Q: What does DFT-r2SCAN give for Sr2RhCoN [P4/mmm]?
A: The net magnetic moment is 0.35 μB/atom.

Q: What does vdW-DF-cx give for C14H10Cl4FeO2S7 [P-1]?
A: The net magnetic moment is 0.13 μB/atom.

Q: What does r2SCAN+D3(BJ) give for V₃ReS₆Se₂ [Imm2] (cell parameters taken from Ta₃ReS₆Se₂)?
A: The net magnetic moment is 0.17 μB/atom.

Q: What does DFT-PBEsol give for Cr$_6$CSe$_2$ [C2/m, No. 12] (on the lattice of Ti6CSe2) (remark: doubtful)?
A: The net magnetic moment is 0.68 μB/atom.

Task: estimate the GAM result for CaLa$_2$IrO$_6$ [R-3, No. 148].
Answer: net magnetic moment 0.10 μB/atom

Q: What does DFT-PBEsol give for YReNi$_4$ [F-43m, No. 216]?
A: The net magnetic moment is 0.54 μB/atom.

Q: What does DFT-PBEsol give for Mn4CdGaC2 [P-6m2]?
A: The net magnetic moment is 0.94 μB/atom.

Q: What does LDA+U give for BaVF$_6$ [R-3, No. 148]?
A: The net magnetic moment is 0.12 μB/atom.

Task: estimate the rMS-RPBEl result for Li$_2$UO$_3$ [C2/m, No. 12].
Answer: net magnetic moment 0.33 μB/atom

Task: estimate the DFT (LDA) result for Co3Pd5 [P4/mmm].
Answer: net magnetic moment 0.93 μB/atom

Task: estimate the DFT-r2SCAN result for MgFe$_2$TaO$_6$ [R3, No. 146] (remark: not the ground state).
Answer: net magnetic moment 0.90 μB/atom

Q: What does DFT (LDA) give for Li2NiO2 [P-3m1] (spins up-up-down)?
A: The net magnetic moment is 0.13 μB/atom.

Task: estimate the DFT-HSE06 result for manganese aluminum [Imma, No. 74] (spins ferromagnetic).
Answer: net magnetic moment 1.62 μB/atom

Q: What does DFT-PBEsol give for Cr$_7$Ga$_3$ [C2/m, No. 12] (+4.5% uniaxial strain along [010]) (remark: doubtful)?
A: The net magnetic moment is 0.27 μB/atom.

Task: estimate the DFT-r2SCAN result for V2Ti2O7 [C2/m].
Answer: net magnetic moment 0.36 μB/atom

Task: estimate the DFT (LDA) result for CrNi$_2$ [Fmmm, No. 69].
Answer: net magnetic moment 0.00 μB/atom